[r2SCAN+rVV10 with HSE06 band edges] NaCl (110) [Fm-3m]/GaN (110) [F-43m] heterojunction: valence band offset of NaCl with respect to GaN = -2.63 eV, conduction band offset of NaCl with respect to GaN = 1.05 eV
[r2SCAN+rVV10] CuI (110) [F-43m]/Zn2SnO4 (010) [Imma] [spinel (110)] junction: work of separation = 0.845 J m⁻², smallest cross-interface atomic separation = 2.00 Å, interface dipole potential step ΔV = 0.328 eV
[r2SCAN+rVV10] Fm-3m SrF2(111) on R-3m RbNdS2(0001): work of separation = 0.237 J m⁻², smallest cross-interface atomic separation = 3.02 Å, interface dipole potential step ΔV = 0.876 eV
[r2SCAN+rVV10 with HSE06 band edges] Na (100) [Im-3m] on top of GaSb (100) [F-43m], fit 2 (remark: this method failed a lab check: a barrier's change between two metals on one substrate): n-type Schottky barrier height = 0.252 eV, p-type Schottky barrier height = 0.362 eV
[r2SCAN+rVV10] KCl (110) [Fm-3m]/Ca3WO6 (010) [P21/c] junction: work of separation = 0.796 J m⁻², smallest cross-interface atomic separation = 2.47 Å, interface dipole potential step ΔV = -1.94 eV
[r2SCAN+rVV10 with HSE06 band edges] PtSSe on PdS2 (remark: this method failed a lab check: barrier for holes): valence band offset of PdS2 with respect to PtSSe = -0.224 eV
[r2SCAN+rVV10] ZnSe (100) [F-43m]/SiS2 (010) [Ibam] junction: work of separation = 0.332 J m⁻², smallest cross-interface atomic separation = 2.93 Å, interface dipole potential step ΔV = 0.824 eV
[r2SCAN+rVV10] NaCl (100) [Fm-3m]/BaO (100) [Fm-3m] junction: work of separation = 0.564 J m⁻², smallest cross-interface atomic separation = 2.79 Å, interface dipole potential step ΔV = 1.41 eV
[r2SCAN] hafnium tantalum carbide (HfTaC2) (#166): net spin moment = 0.00 Bohr magnetons per atom
[r2SCAN+rVV10] Fm-3m NaI(110) on Pa-3 MgSe2(100), fit 2: work of separation = 0.381 J m⁻², smallest cross-interface atomic separation = 2.81 Å, interface dipole potential step ΔV = -0.626 eV
[r2SCAN+rVV10] CdF2 (111) [Fm-3m]/Y3TaO7 (110) [C2221] junction: work of separation = 1.82 J m⁻², smallest cross-interface atomic separation = 2.19 Å, interface dipole potential step ΔV = 0.0500 eV
[r2SCAN] W4Mn3Fe5 (P-6m2): formation energy from the elements = 0.14 eV/atom